DFT results

compound  system  functional  remark  result
amorphous-phase InGaZnO4  O atom (of a hydroxyl; neighbours Ga at 2.08 Å (which has 5 O), Zn at 2.11 Å (4 O), In at 2.19 Å (5 O); H at 0.973 Å; 0.97 Å from the defect) at an O vacancy holding two H (charge +2; as one H on metal and a hydroxyl; the missing O was bonded to 2 In and 1 Ga; nearest metals Ga at 1.8 Å, In at 2.1 Å, In at 3.0 Å, Ga at 3.7 Å and Ga at 3.7 Å)  r²SCAN  such values missed their lab check; a learned potential made the glass  ¹⁷O NMR quadrupolar coupling parameter C_Q -5.88 MHz; EFG tensor asymmetry 0.49
amorphous Ga-Zn-O with Ga:Zn = 2:1  O atom (bonded to 2 Ga and 1 Zn; 1.71 Å from the defect) at interstitial H (charge -1; as a hydroxyl; nearest metals Zn at 2.4 Å, Zn at 2.5 Å, Zn at 2.6 Å, Zn at 2.8 Å and Ga at 2.8 Å)  r²SCAN  such values missed their lab check; a learned potential made the glass; metals trap two of the electrons, and in HSE06 such forms are almost never as stable as charge +1; includes a lasting rearrangement of the glass  ¹⁷O NMR quadrupolar coupling parameter C_Q 4.19 MHz; EFG tensor asymmetry 0.48
amorphous InGaZnO_x (In/Ga/Zn molar ratio 1/1/2)  O atom (neighbours Zn at 1.90 Å (which has 4 O), Zn at 1.91 Å (4 O), Zn at 1.97 Å (4 O); 3.0 Å from the defect) at an O vacancy holding one H (charge -1; as H on metal; the missing O was bonded to 2 Ga and 1 Zn; nearest metals Ga at 1.6 Å, Zn at 2.0 Å, In at 3.0 Å, Zn at 3.2 Å and Zn at 3.4 Å)  LAK on r2SCAN geometries  such values missed their lab check; a learned potential made the glass; it may ionize in a larger cell; metals trap two of the electrons, and in HSE06 such forms are almost never as stable as charge +1; includes a lasting rearrangement of the glass  ¹⁷O NMR quadrupolar coupling parameter C_Q 4.46 MHz; EFG tensor asymmetry 0.37
amorphous In-Zn-O with In:Zn = 5:1  O atom (bonded to 3 In; 3.50 Å from the defect) at an O vacancy (charge +2; the missing O was bonded to 2 In and 1 Zn; nearest metals In at 1.9 Å, Zn at 2.0 Å, In at 2.2 Å, In at 3.0 Å and In at 3.2 Å)  r²SCAN  such values missed their lab check; a learned potential made the glass; the structure isn't a minimum in HSE06  ¹⁷O NMR quadrupolar coupling parameter C_Q 4.97 MHz; EFG tensor asymmetry 0.35
amorphous In-Zn-O with In:Zn = 1:3  O atom (bonded to 2 In and 2 Zn; 3.63 Å from the defect) at interstitial H (charge -1; as a hydroxyl; nearest metals Zn at 2.2 Å, Zn at 2.4 Å, Zn at 2.4 Å, Zn at 2.4 Å and Zn at 2.4 Å)  r²SCAN  such values missed their lab check; a learned potential made the glass; it may ionize in a larger cell; metals trap two of the electrons, and in HSE06 such forms are almost never as stable as charge +1  ¹⁷O NMR quadrupolar coupling parameter C_Q -1.54 MHz; EFG tensor asymmetry 0.52
amorphous-phase Ga2O3  O atom (bonded to 3 Ga; 2.90 Å from the defect) at an O vacancy holding one H (charge +1; as H on metal; the missing O was bonded to 3 Ga; nearest metals Ga at 1.9 Å, Ga at 2.2 Å, Ga at 2.3 Å, Ga at 3.3 Å and Ga at 3.7 Å)  LAK on r2SCAN geometries  such values missed their lab check; a learned potential made the glass  ¹⁷O NMR quadrupolar coupling parameter C_Q 4.71 MHz
amorphous InGaZnO_x (In/Ga/Zn molar ratio 2/2/1)  O atom (bonded to 1 Ga and 3 Zn at 1.82 to 2.03 Å), sample 4, generated by quenching, no defect introduced  LAK on r2SCAN geometries  such values missed their lab check; a learned potential made the glass  ¹⁷O NMR quadrupolar coupling parameter C_Q -2.91 MHz
amorphous InGaZnO_x (In/Ga/Zn molar ratio 2/1/2)  O atom (bonded to 3 In and 1 Zn at 2.00 to 2.39 Å), sample 4, generated by quenching, no defect introduced  LAK on r2SCAN geometries  such values missed their lab check; a learned potential made the glass  ¹⁷O NMR quadrupolar coupling parameter C_Q 1.93 MHz
amorphous InGaZnO_x (In/Ga/Zn molar ratio 1/3/6)  O atom (bonded to 1 Ga and 3 Zn; to 1 Ga and 2 Zn without the defect; 2.94 Å from the defect) at an O vacancy holding two H (charge +2; as one H on metal and a hydroxyl; the missing O was bonded to 1 Ga and 3 Zn; nearest metals Ga at 1.7 Å, Zn at 2.0 Å, Zn at 2.1 Å, Zn at 2.4 Å and Ga at 3.3 Å)  LAK on r2SCAN geometries  such values missed their lab check; a learned potential made the glass; includes a lasting rearrangement of the glass  ¹⁷O NMR quadrupolar coupling parameter C_Q -3.12 MHz
amorphous-phase In2O3  O atom (bonded to 3 In; 3.97 Å from the defect) at interstitial H (charge -1; as H on metal; nearest metals In at 1.8 Å, In at 2.0 Å, In at 3.1 Å, In at 3.4 Å and In at 3.4 Å)  HSE06 on r2SCAN geometries  such values missed their lab check; a learned potential made the glass; usually not the lowest form at this charge; includes a lasting rearrangement of the glass  ¹⁷O NMR quadrupolar coupling parameter C_Q 2.67 MHz
amorphous InGaZnO_x (In/Ga/Zn molar ratio 1/2/1)  O atom (bonded to 2 In and 1 Ga at 1.85 to 2.26 Å), sample 2, generated by quenching, no defect introduced  r2SCAN with semicore states  such values missed their lab check; a learned potential made the glass  ¹⁷O NMR quadrupolar coupling parameter C_Q 3.57 MHz
amorphous In-Ga-Zn oxide (In:Ga:Zn = 3:1:1)  O atom (bonded to 1 In, 1 Ga and 2 Zn; 3.67 Å from the defect) at an O vacancy holding one H (charge -1; as H on metal; the missing O was bonded to 2 In and 2 Zn; nearest metals Ga at 1.6 Å, In at 1.6 Å, Zn at 2.1 Å, Ga at 3.2 Å and Zn at 3.4 Å)  HSE06 on r2SCAN geometries  such values missed their lab check; a learned potential made the glass; it may ionize in a larger cell; metals trap two of the electrons, and in HSE06 such forms are almost never as stable as charge +1  ¹⁷O NMR quadrupolar coupling parameter C_Q -2.65 MHz
amorphous InGaZnO_x (In/Ga/Zn molar ratio 4/2/3)  O atom (bonded to 1 In, 1 Ga and 2 Zn; 2.99 Å from the defect) at interstitial H (charge +1; as a hydroxyl; nearest metals Zn at 2.5 Å, Zn at 2.5 Å, In at 2.5 Å, Ga at 2.8 Å and Ga at 2.8 Å)  LAK on r2SCAN geometries  such values missed their lab check; a learned potential made the glass  ¹⁷O NMR quadrupolar coupling parameter C_Q -0.24 MHz
amorphous InGaZnO_x (In/Ga/Zn molar ratio 2/1/3)  O atom (bonded to 3 In and 1 Ga; to 2 In and 1 Ga without the defect; 3.35 Å from the defect) at an O vacancy (charge 0; the missing O was bonded to 1 In, 1 Ga and 2 Zn; nearest metals Zn at 1.7 Å, In at 1.7 Å, Ga at 2.0 Å, Zn at 2.4 Å and Zn at 3.5 Å)  LAK on r2SCAN geometries  such values missed their lab check; a learned potential made the glass; it may ionize in a larger cell; includes a lasting rearrangement of the glass  ¹⁷O NMR quadrupolar coupling parameter C_Q -2.66 MHz
amorphous InGaZnO_x (In/Ga/Zn molar ratio 5/1/6)  O atom (bonded to 2 In, 1 Ga and 1 Zn; 2.86 Å from the defect) at an O vacancy holding two H (charge 0; as two H on metals; the missing O was bonded to 1 In, 1 Ga and 1 Zn; nearest metals Zn at 1.9 Å, Ga at 1.9 Å, In at 2.3 Å, Zn at 3.4 Å and Zn at 3.5 Å)  HSE06 on r2SCAN geometries  such values missed their lab check; a learned potential made the glass  ¹⁷O NMR quadrupolar coupling parameter C_Q 2.94 MHz
amorphous In-Ga oxide (In:Ga = 1:2)  O atom (bonded to 3 Ga; 2.41 Å from the defect) at an O vacancy holding one H (charge +1; as H on metal; the missing O was bonded to 4 Ga; nearest metals Ga at 1.8 Å, Ga at 2.0 Å, Ga at 2.2 Å, Ga at 2.2 Å and Ga at 3.3 Å)  LAK on r2SCAN geometries  such values missed their lab check; a learned potential made the glass  ¹⁷O NMR quadrupolar coupling parameter C_Q 4.66 MHz